DFT results

At the r2SCAN meta-GGA level, BiHfTaO6 in P-31c, trigonal shows a hole mass (in the ab plane) of 0.58 m_e and a hole mass (along c) of 0.61 m_e.